Simulation summary

Compound & Theory & Remark & Migration barrier of the W vacancy [eV] \\
\hline
self-diffusion in bulk W & PBEsol & the same calculation in r2SCAN missed its lab check & 1.76 \\